Computed values

With HSE06@PBE, we obtain for a sheet of WMoS4 (-1.5% biaxial strain in its plane) a valence band maximum below the vacuum level of 5.95 eV.
With PBEsol, we obtain for a sheet of VSeTe (+1% biaxial strain in its plane) a valence band maximum below the vacuum level of 5.36 eV.
With rSCAN, we obtain for a sheet of InGaSeTe (remark: doubtful) a valence band maximum below the vacuum level of 5.68 eV.
Calculations on a sheet of W2TiS5Se with PBE (remark: doubtful) yield a valence band maximum below the vacuum level of 5.87 eV.
With PBEsol, we obtain for a 2D slab of AgGaBr₄ a valence band maximum below the vacuum level of 6.21 eV.
Calculations on a sheet of CdBr2 with PBEsol yield a valence band maximum below the vacuum level of 7.15 eV.
With PBEsol, we obtain for a 2D slab of ordered InTe₀.₅Se₀.₅ (remark: doubtful) a valence band maximum below the vacuum level of 5.31 eV.
Calculations on a sheet of Sc2Se2Te (+1.2% biaxial strain in its plane) with PBEsol yield a valence band maximum below the vacuum level of 5.71 eV.
Calculations on a sheet of MoTe2 (+4.5% uniaxial strain in its plane, at right angles to a shortest lattice vector) with LDA yield a valence band maximum below the vacuum level of 5.15 eV.
Calculations on a 2D slab of WTe₂ (tungsten(IV) telluride) with PBE yield a valence band maximum below the vacuum level of 4.60 eV.
With PBE, we obtain for a 2D slab of Bi₃SbSe₆ (remark: doubtful) a valence band maximum below the vacuum level of 5.78 eV.
With PBE, we obtain for a 2D slab of GaSe (gallium monoselenide) a valence band maximum below the vacuum level of 5.81 eV.
With PBEsol, we obtain for a 2D slab of GaTe (gallium monotelluride) a valence band maximum below the vacuum level of 5.34 eV.
Calculations on a 2D slab of MnI₂ (manganese diiodide) (using the MgI₂ cell parameters) with PBE+D2 yield a valence band maximum below the vacuum level of 5.43 eV.
Calculations on a sheet of WMoSe4 (+1% biaxial strain in its plane) with PBEsol yield a valence band maximum below the vacuum level of 5.29 eV.
With PBE, we obtain for a 2D slab of PtTe₂ (platinum ditelluride) a valence band maximum below the vacuum level of 4.78 eV.
Calculations on a sheet of Mo2S3Se with PBE (remark: doubtful) yield a valence band maximum below the vacuum level of 5.54 eV.
Calculations on a sheet of Sb2Se2Te with HSE06@PBE (remark: doubtful) yield a valence band maximum below the vacuum level of 5.74 eV.
Calculations on a sheet of AsP (-0.75% biaxial strain in its plane) with PBEsol yield a valence band maximum below the vacuum level of 4.44 eV.
Calculations on a 2D slab of GaS (gallium monosulfide) (uniaxial strain of +1% in the sheet plane, transverse to the shortest primitive vector) with r2SCAN yield a valence band maximum below the vacuum level of 6.50 eV.
Calculations on a 2D slab of PbSnO₂ with HSE06@PBE yield a valence band maximum below the vacuum level of 5.29 eV.
Calculations on a 2D slab of HgI₂ (mercury diiodide) with HSE06 yield a valence band maximum below the vacuum level of 6.82 eV.
Calculations on a sheet of ScGe2SbS5 (+2% uniaxial strain along a shortest lattice vector, other dimensions held) with HSE06 (remark: doubtful) yield a valence band maximum below the vacuum level of 6.88 eV.
With PBEsol, we obtain for a 2D slab of NbS₂Cl₂ (using the NbS₂Br₂ cell parameters) a valence band maximum below the vacuum level of 5.61 eV.
With PBE0@PBE, we obtain for a 2D slab of InS (indium(II) sulfide) (using the InSe cell parameters) a valence band maximum below the vacuum level of 7.01 eV.
With HSE06@PBE, we obtain for a 2D slab of CdSeMoO₆ (biaxial in-plane strain ε = +1.5%) a valence band maximum below the vacuum level of 9.65 eV.
Calculations on a sheet of In3GaSe3S (-1.5% biaxial strain in its plane) with r2SCAN (remark: doubtful) yield a valence band maximum below the vacuum level of 6.26 eV.
Calculations on a 2D slab of GeSe (germanium(II) selenide) (biaxial in-plane strain ε = -2%) with PW91 yield a valence band maximum below the vacuum level of 4.47 eV.
Calculations on a sheet of CdGeSe2 with HSE06 (remark: doubtful) yield a valence band maximum below the vacuum level of 6.28 eV.
Calculations on a 2D slab of SrBrI with PBEsol (remark: doubtful) yield a valence band maximum below the vacuum level of 6.69 eV.
Calculations on a 2D slab of AsSbSeTe₂ with HSE03 yield a valence band maximum below the vacuum level of 4.94 eV.
Calculations on a 2D slab of MoSeTe (biaxial in-plane strain ε = +2.4%) with LDA yield a valence band maximum below the vacuum level of 5.42 eV.